Calculated properties

At the PBE level, the (110) surface of TiCu2Al [P4mm] (8.3 Å film) shows a WF of 4.3 eV.
At the PBEsol level, Bi4SbAs3 [R3m] shows a density of states within about 0.4 eV of the Fermi energy of 0.162 states/eV per atom and an energy of mixing ΔE_mix (reference states: BiSb and BiAs, both in space group R3m) of 22.21 meV/atom.
According to r2SCAN, a 2D form of Mo₄TeS₃Se₄ has a mean nearest-neighbor separation of 2.471 Å, an out-of-plane distance between the outermost atoms of 3.597 Å, a cell length a of 6.579 Å, a lattice parameter b of 11.40 Å, an average distance d_avg from S to the 3 nearest atoms of 2.410 Å and an average distance d_avg from Te to the 3 nearest atoms of 2.714 Å.
According to PBE, a neutral vacancy on the oxygen sublattice (V_O) (site 2 of 2) in silicon(IV) oxide (SiO₂) [Pna2₁] (cell size N_atoms = 24) has a theoretical largest energy gap near the Fermi level of 5.533 eV and a theoretical ε(lowest unoccupied) − ε(highest occupied) of 5.533 eV. As measured, undoped SiO2 (quartz, P3121) has a band gap of 9.0 eV (approximate).
At the PBE level, α-sodium tetrathiophosphate shows an average electronic part of the relative permittivity of 4.079, a directionally averaged long-wavelength refractive index of 2.019 and a signed birefringence (n_ε − n_ω) of -0.010.
According to LDA, the (111) surface plane of TiAg₃ [Pm-3m] (9.4 Å thick) has a density of states within about 0.2 eV of the Fermi energy of 1.219 states/eV per atom, a spin polarization near the Fermi level of 55.03 % and a largest atomic spin magnetic moment of 1.550 Bohr magnetons.
At the PBEsol level, Cs₃BrI₂ [Cmmm] (remark: without LO-TO splitting) shows a maximum zone-center phonon frequency (no LO-TO splitting) of 73 1/cm.
At the PBEsol level, a neutral Mn-on-Ni antisite in MnNiF4 [Cmmm] (24-atom cell) shows a total magnetic moment per cell of 9 Bohr magnetons and a largest atomic spin magnetic moment of 4.038 Bohr magnetons.
At the LDA level, a neutral tin-on-magnesium antisite defect (Sn_Mg) (site 1 of 7) in Mg₁₄SnSb [Amm2] (32-atom cell, chemical potentials of the pure elements) (remark: doubtful: it includes the strain energy of another functional's geometry) shows a formation energy E_f of -0.4 eV.
At the PBEsol level, In₃Al₂P₄As [Cm] shows a cell length a of 13.44 Å, a lattice parameter b of 4.062 Å and a c of 9.953 Å.
According to PBE, the (010) surface plane of AuCuSn₂ [Imm2] (10.7 Å thick) has a WF of 4.4 eV.
According to PET-OMat-S (machine-learned potential), YInP₂ [R-3m] has a c44 of 20.54 GPa.